First-principles data

silicon telluride (P-31m), two-dimensional crystal, 3-layer stack; HSE06; electron work function: 4.81 eV
NbMo$_2$(10-10) slab (P-3m1), slab thickness = 15.5 Å; PBEsol; electron work function: 3.98 eV
Zr$_3$Fe$_2$Au, (101)-cut slab, film thickness ~9 Å, plane indexed on the ordered lattice, Mn replacing the outermost Fe atoms; r²SCAN (remark: doubtful); electron work function: 3.67 eV
RbCo$_3$O$_6$(010) slab (C2/m), slab thickness = 12.6 Å; PBEsol; electron work function: 5.45 eV
Ti2Co3Si (P63/mmc), (10-10) surface, 12.4 Å film; PBEsol; electron work function: 4.27 eV
La$_2$AgGa$_2$(100) slab (P4/mbm), slab thickness = 14.2 Å; r²SCAN; electron work function: 3.05 eV
Ba$_2$MgAu(11-20) slab (R3m), slab thickness = 9.5 Å; HSE06; electron work function: 2.68 eV
SnGe3 (Imm2), (010) surface, 13.7 Å film, hydrogen-capped; r2SCAN+D3(BJ); electron work function: 4.29 eV
CaRhN(110) slab (P4/mmm), slab thickness = 5.0 Å; BLYP; electron work function: 2.84 eV
ZrRhZnIn(110) slab (F-43m), slab thickness = 4.6 Å; r2SCAN+SOC; electron work function: 4.30 eV
RuRh$_2$Co$_2$Al$_5$(010) slab (Cm), slab thickness = 8.2 Å; r2SCAN+rVV10; electron work function: 4.88 eV
La3PtTe2, (100) film, about 9 Å thick (on the ordered crystal's own axes); PBEsol; electron work function: 3.08 eV
MgYAu$_4$Zn$_2$, (11-20)-cut slab, ≈9-Å-thick layer; PBEsol; electron work function: 4.29 eV
ordered Sb$_2$S$_{0.5}$Te$_{2.5}$, neutral sulfur-on-antimony antisite defect (SSb) (site 3 of 4) in a sheet, 20-atom simulation cell; rev-vdW-DF2 (remark: doubtful); electron work function: 5.11 eV
Y$_4$PdCu$_2$Zn, (11-20)-cut slab, approximately 7 Å thick, {110} in cubic notation; PBEsol; electron work function: 3.35 eV
BaHfAs$_2$(11-20) slab (R-3m), slab thickness = 6.0 Å; PBEsol; electron work function: 3.41 eV
MnPt$_7$Si$_2$(100) slab (I4/mmm), slab thickness = 7.9 Å; HSE06 (remark: not the ground state); electron work function: 5.05 eV
CaNiSi$_2$, (11-20)-cut slab, film thickness ~8 Å, plane indexed on the ordered lattice, La replacing the outermost Ca atoms; PBEsol; electron work function: 3.64 eV
Sc4HfN5 (Immm), (010) surface, 4.5 Å film; PBEsol; electron work function: 1.96 eV
Ti$_3$Cu$_2$Al$_4$(001) slab (C2/m), slab thickness = 20.3 Å; r²SCAN; electron work function: 4.23 eV
Sc$_2$Ru$_3$Al(100) slab (Cmmm), slab thickness = 10.8 Å; r2SCAN+SOC; electron work function: 4.30 eV
NbSn$_2$S$_6$, neutral niobium vacancy (VNb) in a sheet, 36-atom simulation cell; r²SCAN; electron work function: 6.65 eV
TiCo$_5$Al$_4$(101) slab (P4/mmm), slab thickness = 5.6 Å; r²SCAN (remark: doubtful); electron work function: 4.09 eV
Zr$_6$IrCu$_5$(010) slab (Cmmm), slab thickness = 6.8 Å; r2SCAN+SOC; electron work function: 3.72 eV
CeRuAsO (P4/nmm), (101) surface, 3.6 Å film; PBEsol; electron work function: 4.11 eV
Nb$_3$Ir$_4$Zn(110) slab (P4/mmm), slab thickness = 4.0 Å; PBEsol; electron work function: 4.45 eV
Ni$_2$GaSi(110) slab (P4/mmm), slab thickness = 5.9 Å; PBEsol; electron work function: 4.86 eV
MgNiSi (P4/nmm), (100) surface, 3.8 Å film; WC (remark: doubtful); electron work function: 4.05 eV
D022 MoNi$_3$(100) slab, slab thickness = 7.1 Å; PBEsol; electron work function: 4.91 eV
Mg5Y, (101) film, about 13 Å thick ({301} on the underlying tetragonal axes), with Ca for the outermost Mg; r²SCAN; electron work function: 2.92 eV
MgAg2Cu, (110) film, about 11 Å thick; HSE06; electron work function: 4.22 eV
Ni2AuSn4 (R-3m), (10-11) surface, 7.2 Å film; SG4; electron work function: 4.20 eV